gas-phase reaction CH3C(O)OH + Si(CH3)(OSiH3)3 → CH4 + Si(OSiH3)3(OC(O)(CH3)), second reactant: a molecular model of a methyl; surface modeled: a low-k organosilicate / PW6B95-D3(BJ)//ωB97X-D3(BJ) (remark: not checked against measurements) / reaction enthalpy at 298 K: -109.2 kJ/mol
the gas-phase reaction SiH3OCH(CH3)2 → SiH3OCHCH3 + CH3 / ωB97M-V//PBE0-D3(BJ) (remark: not checked against measurements) / reaction enthalpy at 298 K: 363.2 kJ/mol
gas-phase reaction ZnBr2 + H2O → ZnBr(OH) + HBr / PBE0-D3(BJ) (remark: not checked against measurements) / reaction enthalpy at 298 K: 106.7 kJ/mol / reaction entropy at 298 K and 1 bar: 14 J/(mol K)
the gas-phase reaction CH3C(CH3)O → CH3CO + CH3 / PBE0-D3(BJ) / reaction enthalpy at 298 K: 347.6 kJ/mol / reaction entropy at 298 K and 1 bar: 167 J/(mol K)
gas-phase reaction Si(CH3)3(N(CH3)2) + Si(OH)2(OSiH3)2 → Si(CH3)3(OSi(OH)(OSiH3)2) + HN(CH3)2, second reactant: a molecular model of a geminal silanol; surface modeled: silica / PW6B95-D3(BJ)//ωB97X-D3(BJ) (remark: not checked against measurements) / reaction enthalpy at 298 K: -78.2 kJ/mol
gas-phase reaction SeH2 + H2O → SeH(OH) + H2 / r²SCAN-D4//PBE0-D3(BJ) (remark: not checked against measurements) / reaction enthalpy at 298 K: 125.2 kJ/mol
gas-phase reaction BiH2(hmds) → BiH + SiMe3(NHSiMe3), hmds: bis(trimethylsilyl)amido / r²SCAN-D4//PBE0-D3(BJ) (remark: not checked against measurements; spin-orbit coupling is treated only roughly) / reaction enthalpy at 298 K: -17.2 kJ/mol
gas-phase protolysis Ni(acac)2 + N2H4 → Ni(NH2NH)(acac) + Hacac, Hacac: acetylacetone (enol), acac: acetylacetonate / r²SCAN-D4//ωB97X-D3(BJ) (ωB97X-V for some structures) (remark: the same calculation in ωB97M-V missed its lab check on transition metals' reaction enthalpies; a ground state's spin is unsure) / reaction enthalpy at 298 K: 43.4 kJ/mol
the gas-phase addition WOCl4 + H2 → WH(OH)Cl4 / PBE0-D3(BJ)//ωB97X-D3(BJ) (remark: not checked against measurements) / reaction enthalpy at 298 K: 73.8 kJ/mol
gas-phase reaction [CH3][N]1[SiH]2[N]([CH3])[C]12[CH3] → [CH3][N]1[Si]2[N]([CH3])[C]12[CH3] + H / optB88-vdW//PBE0-D3(BJ) (remark: not checked against measurements) / reaction enthalpy at 298 K: 297.9 kJ/mol
gas-phase reaction WBr4 + SiH4 → WHBr3 + SiH3Br / CCSD(T)//PBE0-D3(BJ) (remark: not checked against measurements) / reaction enthalpy at 298 K: 36.0 kJ/mol
gas-phase reaction GeCl3(NHtBu) → GeCl3(NH2) + Me2C=CH2 / PBE0-D3(BJ) (remark: not checked against measurements) / reaction enthalpy at 298 K: 74.9 kJ/mol / reaction entropy at 298 K and 1 bar: 191 J/(mol K)
gas-phase reaction ZnCl(NHiPr) → ZnHCl + HN=CMe2 / r²SCAN-D4//PBE0-D3(BJ) (remark: not checked against measurements) / reaction enthalpy at 298 K: 83.1 kJ/mol
the gas-phase reaction ZrCp(NMe2)3 → ZrCpH(NMe2)2 + MeN=CH2 / ωB97M-V//PBE0-D3(BJ) (remark: not checked against measurements) / reaction enthalpy at 298 K: 176.2 kJ/mol / Gibbs energy of reaction at 298 K and 1 bar: 126 kJ/mol / Gibbs energy of reaction at 500 K and 1 bar: 89 kJ/mol / Gibbs energy of reaction at 700 K and 1 bar: 53 kJ/mol
gas-phase reaction TaF5 + H2 → TaHF4 + HF / r²SCAN-D4//PBE0-D3(BJ) (remark: not checked against measurements) / reaction enthalpy at 298 K: 172.9 kJ/mol
the gas-phase reaction InH2(vinyl) → InH3 + C2H2 / ωB97M(2)//PBE0-D3(BJ) (remark: not checked against measurements) / reaction enthalpy at 298 K: 155.6 kJ/mol
gas-phase oxidative addition of NH3 to Ir(Me-amd)(CO) to give IrH(Me-amd)(NH2)(CO), Me-amd: N,N'-dimethylacetamidinate / r²SCAN-D4//ωB97X-D3(BJ) (remark: the same calculation in ωB97M-V missed its lab check on transition metals' reaction enthalpies) / reaction enthalpy at 298 K: -141.3 kJ/mol
gas-phase reaction InH3 + H2O → InH2(OH) + H2 / ωB97M-V//PBE0-D3(BJ) (remark: not checked against measurements) / reaction enthalpy at 298 K: -24.5 kJ/mol / Gibbs energy of reaction at 298 K and 1 bar: -21 kJ/mol / Gibbs energy of reaction at 500 K and 1 bar: -20 kJ/mol / Gibbs energy of reaction at 700 K and 1 bar: -19 kJ/mol
gas-phase reaction Se(OMe)2 + H2O → Se(OH)(OMe) + MeOH / PBE0-D3(BJ) (remark: not checked against measurements) / reaction enthalpy at 298 K: 12.5 kJ/mol / reaction entropy at 298 K and 1 bar: 21 J/(mol K)
gas-phase silylation Rh(EtCp)(CO)2 + SiH4 → Rh(SiH3)(CO)2 + EtCpH, EtCpH: 1-ethylcyclopentadiene / PW6B95-D3(BJ)//ωB97X-D3(BJ) (remark: not checked against measurements) / reaction enthalpy at 298 K: 125.4 kJ/mol
gas-phase reaction Al(CH3CH(CH3)O)(CH3)2 + Si(OH)(OSiH3)3 → Al(CH3CH(CH3)O)(CH3)(OH) + Si(CH3)(OSiH3)3, second reactant: a molecular model of a lone silanol; surface modeled: silica / PW6B95-D3(BJ)//ωB97X-D3(BJ) (remark: not checked against measurements) / reaction enthalpy at 298 K: -37.7 kJ/mol
gas-phase ligand exchange Ru(C2H5)Cp(CO)2 + Al(CH3)3 → Ru(CH3)Cp(CO)2 + Al(C2H5)(CH3)2 / PW6B95-D3(BJ)//ωB97X-D3(BJ) (remark: not checked against measurements) / reaction enthalpy at 298 K: 13.4 kJ/mol
gas-phase abstraction Nb((CH3)3CN)(N(CH3)2)3 + H → Nb(CH3C(CH2)(CH3)N)(N(CH3)2)3 + H2 / ωB97M-V//ωB97X-D3(BJ) (remark: this method missed its lab check on transition metals' reaction enthalpies) / reaction enthalpy at 298 K: 3.0 kJ/mol / Gibbs energy of reaction at 100 °C and 1 bar: -12.9 kJ/mol / Gibbs energy of reaction at 200 °C and 1 bar: -17.2 kJ/mol / Gibbs energy of reaction at 300 °C and 1 bar: -21.5 kJ/mol / Gibbs energy of reaction at 400 °C and 1 bar: -25.9 kJ/mol
the gas-phase reaction PdCp(allyl) + NH3 → PdCp(NH2) + propene / ωB97M(2)//PBE0-D3(BJ) (remark: not checked against measurements; a ground state's spin is unsure) / reaction enthalpy at 298 K: 165.5 kJ/mol
gas-phase reaction Cu(P(CH3)3)Cp → CuCp + P(CH3)3 / rev-vdW-DF2//PBE0-D3(BJ) (remark: not checked against measurements) / reaction enthalpy at 298 K: 232.7 kJ/mol
the gas-phase reaction CH2CHCHCHCCH → CH2CCHCHCCH + H / ωB97M-V//PBE0-D3(BJ) / reaction enthalpy at 298 K: 394.0 kJ/mol
the gas-phase ligand exchange Nb((CH3)3CN)(N(CH3)2)3 + AlH3 → NbH((CH3)3CN)(N(CH3)2)2 + AlH2(N(CH3)2) / ωB97M-V//ωB97X-D3(BJ) (remark: not checked against measurements) / reaction enthalpy at 298 K: -14.3 kJ/mol / Gibbs energy of reaction at 100 °C and 1 bar: -29.5 kJ/mol / Gibbs energy of reaction at 200 °C and 1 bar: -34.1 kJ/mol / Gibbs energy of reaction at 300 °C and 1 bar: -38.9 kJ/mol / Gibbs energy of reaction at 400 °C and 1 bar: -43.8 kJ/mol
gas-phase reaction SiH3N(C(CH3)(NCH(CH3)2))(CH(CH3)2) → SiHN(C(CH3)(NCH(CH3)2))(CH(CH3)2) + H2 / ωB97M-V//PBE0-D3(BJ) (remark: not checked against measurements) / reaction enthalpy at 298 K: 103.4 kJ/mol
gas-phase reaction Zr(N(CH3)2)4 + cyclo[CH2SiH2CH2SiH2] → Zr(CH2SiH2CH2SiH2N(CH3)2)(N(CH3)2)3, second reactant: a molecular model of a carbosilane ring of two Si; surface modeled: a low-k organosilicate / PW6B95-D3(BJ)//ωB97X-D3(BJ) (remark: not checked against measurements; the new group bends back onto the metal, which a surface may not allow) / reaction enthalpy at 298 K: -81.4 kJ/mol
the gas-phase reaction In(OMe)3 + H2O → In(OH)(OMe)2 + MeOH / ωB97M-V//PBE0-D3(BJ) (remark: not checked against measurements) / reaction enthalpy at 298 K: -5.8 kJ/mol / Gibbs energy of reaction at 298 K and 1 bar: -12 kJ/mol / Gibbs energy of reaction at 500 K and 1 bar: -18 kJ/mol / Gibbs energy of reaction at 700 K and 1 bar: -24 kJ/mol
insertion channel of the gas-phase SiH2 + MoF5 reaction leading to Mo(SiH2F)F4 / ωB97M-V//ωB97X-D3(BJ) (remark: this method missed its lab check on transition metals' reaction enthalpies) / reaction enthalpy at 298 K: -279.2 kJ/mol / Gibbs energy of reaction at 100 °C and 1 bar: -223.7 kJ/mol / Gibbs energy of reaction at 200 °C and 1 bar: -208.5 kJ/mol / Gibbs energy of reaction at 300 °C and 1 bar: -193.3 kJ/mol / Gibbs energy of reaction at 400 °C and 1 bar: -178.2 kJ/mol
gas-phase reaction CH3CH(CH3)NHCCH → CH3CHCH2 + CHCNH2 / rev-vdW-DF2//PBE0-D3(BJ) (remark: not checked against measurements) / reaction enthalpy at 298 K: 78.3 kJ/mol